low-density a-InGaZnO4 (ρ = 5.53 g/cm³), O atom (neighbours Ga at 1.85 Å (which has 4 O), Ga at 1.88 Å (4 O), Zn at 2.05 Å (5 O); 2.61 Å from the defect) at interstitial H (charge -1; as H on metal; nearest metals Ga at 1.7 Å, Ga at 2.0 Å, Zn at 2.9 Å, Ga at 2.9 Å and Ga at 3.4 Å)
functional: HSE06 ΔSCF on r²SCAN geometries
remark: not checked against measurements; a learned potential made the glass; usually not the lowest form at this charge; includes a lasting rearrangement of the glass; without the cell's charged background, about 0.2 eV higher per unit of positive charge
O 1s core-level binding energy shift relative to the O average in the defect-free film: -0.11 eV

clean TiN(100), C atom (bonded to 3 H and Ga; one of 2 alike) of intact adsorbed GaMe3, at a coverage of 0.86/nm²
functional: r²SCAN+rVV10
shortest C–H bond length: 1.09 Å
maximum C–H bond length: 1.10 Å
d(C–Ga): 1.99 Å
z coordinate relative to the highest non-hydrogen atom of the slab without adsorbate: 2.9 Å

polar orthorhombic (Pca21) ZrO2 with Y on 6.25% of the cation sites and compensating vacancies on 1.56% of the O sites, (001) film at 0% biaxial strain, one quasi-random Zr30Y2O63 cell, uniform polarization reversal with oxygen crossing the cation planes, through Pbcm
functional: DFT (LDA)
remark: not checked against measurements
switching barrier Eb: 137.1 meV per formula unit
energy offset of the reversed-polarization state from the starting state, without dopant migration: 2.2 meV per formula unit
spontaneous polarization Ps (half the switched charge along c): 66.8 μC/cm2

α-cristobalite SiO2(101) slab bearing 4.9 single silanols (≡Si-OH) per square nanometer of surface, band of the rock of CH3 bonded to N (the 3rd highest in wavenumber of 3 such; 4 modes per cell) at the reacting site before the step O-Hf(C5H5)(NMe2)2* → O-HfH(C5H5)(NMe2)* + MeN=CH2 (earlier: HfCp(NMe2)3 binds at O-H and loses NMe2 as HNMe2), cell covering 1.6 square nanometres
functional: r²SCAN+rVV10
remark: such values missed their lab check in r2SCAN+rVV10
intensity-weighted mean harmonic frequency: 1079 cm⁻¹
vibrational wavenumber in the harmonic approximation with hydrogen exchanged for deuterium: 826 cm⁻¹

hydrogenated amorphous silicon carbonitride (SiCN:H) with 39% H (modelled as Si36N22C28H54), one N2 molecule
functional: PBE0-D3(BJ) on r²SCAN+rVV10 geometries
remark: not checked against measurements; the glass is a bond-switching model
solution energy E_sol at the lowest-energy site (gas-phase reference, negative = bound, median over 5 simulation cells): -0.26 eV

ZnO (P63mc) with Be on 6.25% of the Zn sites (2.6×10²¹ cm⁻³), periodic array of neutral dopants, at the undoped r2SCAN lattice, no spin-orbit coupling
functional: DFT-r2SCAN
remark: not checked against measurements
ratio of free-carrier concentration in the host bands to dopant concentration: 0.00

substitutional W on the Mo site with an adjacent H adatom in freestanding single-layer 2H-MoS2
functional: DFT-HSE06
remark: a charge is only barely stable; such values missed their lab check
(-1/0) defect level above the top of the valence band: 2.13 eV
(-1/0) defect level below the bottom of the conduction band: 0.09 eV
(0/-1) charge transition level relative to the vacuum level: -4.25 eV

aqueous conversion of [Cu(SO4)(OH)(H2O)3]⁻ (square pyramidal, doublet, ligand bound by 1 sulfuryl O) to [Cu(SO4)(OH)(H2O)2]⁻ (square pyramidal, doublet, ligand bound by 2 sulfuryl O), balanced by liquid water; ligand, in any protonation state: sulfate
functional: LC-ωPBE-D3(BJ)/SMD//B3LYP-D4 with no outer waters
remark: not checked against measurements
standard Gibbs energy change (ΔG°, 25 °C): -4.0 kJ/mol

gas-phase reaction AlMe2(nBu) → AlHMe2 + C4H8, C4H8: 1-butene
functional: transition-state theory on PBE0-D3(BJ)
remark: not checked against measurements; the saddle lies below the separated products
log10 of the first-order rate coefficient at the high-pressure limit, in s⁻¹, at 200 °C: 0.2
log10 of the first-order rate coefficient at the high-pressure limit, in s⁻¹, at 300 °C: 2.5
log10 of the first-order rate coefficient at the high-pressure limit, in s⁻¹, at 400 °C: 4.1

a single Mo adatom on bare θ-TaN(0001), ending in Ta
functional: RPBE
remark: the same calculation in r2SCAN+rVV10 missed its lab check on metal adatoms
ΔE_ads from the free atom (negative = exothermic): -4.762 eV

otherwise H-covered Si(110), reaction SiH3Cl(g) → SiH2Cl* + H* (dissociative adsorption) at two bonded surface atoms (bare Si and bare Si), 1.25 nm² cell
functional: transition-state theory on rev-vdW-DF2//r²SCAN+rVV10
remark: r2SCAN+rVV10 missed its lab check on barriers
log10[k(800 °C)/s⁻¹], starting from the adsorbed state: 10.9
log10[k(1000 °C)/s⁻¹], starting from the adsorbed state: 11.1

gaseous Ge(iPr-amd)2, iPr-amd: N,N'-diisopropylacetamidinato
functional: PBE0-D3(BJ)
shortest Ge–N bond distance between the central atom and a ligand: 1.996 Å
upper end of the range of central Ge to ligand N distances: 2.278 Å
intrinsic atomic orbital charge on the central Ge: 0.55 e
net Bader charge on the Ge center: 1.18 e